Simulation summary

crystal; symmetry; functional; result
Sc2GeN (10-10); #194; RPBE; RPBE molecular adsorption energy of N2 -0.30 eV
Cs2CoO2; #139; r2SCAN+rVV10; ΔHf -1.34 eV per atom